Q: What does r2SCAN give for MnTmGe (#62)?
A: The formation energy is -0.7 eV/atom.